Calculated properties

ferroelectric orthorhombic hafnium oxide, Vac(O)-Vac(O) pair, charge -1, spin 1/2, on the O site with 4 Hf at a mean 2.18 Å and the O site with 4 Hf at a mean 2.18 Å, about C1 symmetry, nucleus: Hf with 5 O at 2.04 to 2.26 Å, 3.26 Å from the atom with the most spin by r2SCAN on HSE06 geometries (remark: hardly checked against measurements for such a metal; this charge is never the stable one; the electron may be partly the host's own; the orbital term is left out, and may be large; the isotropic part lacks core polarization) → A_iso(¹⁷⁷Hf) 71.7 MHz, dipolar ¹⁷⁷Hf hyperfine coupling constant T (A∥ = a_iso + 2T) 5.94 MHz
amorphous Al2O3 with 7.2 OH per nm², dicarbonyl(methylcyclopentadienyl)(nitrosyl)molybdenum adsorbed on a full inhibitor layer of acetic acid (bound by AcOH + OH* → C2H3O2* + H2O; 5.4 per nm²), less one molecule per cell,, 1.11 nm² cell by transition-state theory on HSE06-D3(BJ)//r2SCAN+rVV10 (remark: not checked against measurements; one patch of a glass that a learned potential made; the reference layer relaxed to a lower form; the slab has a lower form; with estimated vibrations) → Arrhenius parameter Ea of molecular desorption at 250 °C 0.86 eV, log10 of the molecular desorption rate constant in s⁻¹ at 150 °C 7.7, log10 of the molecular desorption rate constant in s⁻¹ at 250 °C 9.6, log10 of the molecular desorption rate constant in s⁻¹ at 350 °C 10.9
amorphous InGaZnO4 with 6.9 OH per nm², band of the bend of OH bonded to Ga and In (the 2nd highest in wavenumber of 3 such; one mode per cell), 1.2 nm² cell by DFT (PBEsol) (remark: such values missed their lab check in r2SCAN+rVV10; one small patch, and a learned potential made the glass) → harmonic frequency ω 923 cm^-1
wurtzite aluminum nitride, Y(Al)-Vac(Al) pair, M_tot = 2 μ_B at q = -1, M_tot = 1 μ_B at q = -2, metastable state at q = -2 by DD-r2SCAN (remark: such values missed their lab check) → emission linewidth at 0 K for electron capture by the -1 charge state 0.53 eV, PL FWHM (0 K, hole capture, initial charge -2) 0.47 eV